| formula | symmetry | case | theory | remark | result | experiment |
|---|---|---|---|---|---|---|
| Hg₂Cs₂Br₂I₃Cl | Pm, #6 | - | r2SCAN meta-GGA | doubtful | harmonic average of the effective mass of holes over crystal directions 1.974 m_0 | - |
| Ti₂BaKO₆ | Pmm2, #25 | - | GGA-PBEsol | - | formation enthalpy -2.77 eV atom⁻¹ | - |
| SbNO | Cc | +1% biaxial strain in the (001) plane, other dimensions held | GGA-PBEsol | - | frequency of the lowest Γ-point optical mode (negative values denote imaginary frequencies) 126.6 cm⁻¹; average ε∞ 4.341; direction-averaged n(0) 2.083 | - |
| LaTiNi2 | Amm2 | on the lattice of LaScNi2 | GAM | - | avg. Fermi velocity vF 1.672 10⁵ m/s | - |
| CaSrNI | R3̄m, #166 | - | HSE06 hybrid DFT | - | frequency of the lowest Γ-point optical mode (negative values denote imaginary frequencies) 47.36 cm⁻¹ | - |
| Ti2SnSSe5 | P3m1 | - | rVV10 | - | density of states within about 0.2 eV of the Fermi energy 0.281 states/eV per atom; VRH shear modulus G 19.05 GPa; E_Hill 48.64 GPa; elastic constant C11 105.3 GPa; elastic constant C12 28.17 GPa; elastic constant C13 15.88 GPa | - |
| HfZrO4 | I-4m2 | +1.5% biaxial strain in the (001) plane, other dimensions held | vdW-DF-C09 | - | strain energy per atom 8.853 meV per atom; mean in-plane stress (negative in compression) 6.416 GPa | - |
| BeZn3Te4 | P-4m2 | -1.2% biaxial strain in the (100) plane | r2SCAN+D3(BJ)-ATM | - | average ε∞ 7.589; direction-averaged n(0) 2.755 | - |
| GaTaHfC | P3̄m1, #164 | -1% biaxial strain in the (11-20) plane | rev-vdW-DF2 | - | density of states within about 0.2 eV of the Fermi energy 0.288 states/eV per atom | - |
| Pb₃CdSe₃Te | R3m, #160 | - | PET-MAD-S 1.6 (machine-learned potential) | - | VRH shear modulus G 8.26 GPa; E_Hill 22.14 GPa; elastic constant C11 53.33 GPa; elastic constant C12 39.50 GPa; elastic constant C13 11.57 GPa; elastic constant C33 19.71 GPa | - |
| KRbO | F4̄3m, #216 | - | r2SCAN meta-GGA | - | conduction-band effective mass 0.39 m_0 | - |
| PbSb₂O₆ | C2/m, #12 | on the lattice of PbV2O6 | HSE06 hybrid DFT | - | theoretical Eg (direct) 2.556 eV | - |
| ZrSe₂ | R3̄m, #166 | -1.5% biaxial strain in the (0001) plane | HSEsol | - | theoretical band gap Eg 0.65 eV | unstrained ZrSe2 (P-3m1): optical gap 1.2 eV (nominal composition, actually Se-deficient, optical measurements) |
| TaZrTiSe₆ | P3m1, #156 | -0.75% biaxial strain in the (0001) plane | r2SCAN-L | - | theoretical band gap Eg 0.00 eV | - |
| IBr | P2₁/c, #14 | - | rVV10 | - | average volume per atom 36.5 Å^3/atom | - |
| Zr₃Y | P4/mmm, #123 | - | PET-OMat-S (machine-learned potential) | - | formation enthalpy 0.09 eV atom⁻¹ | - |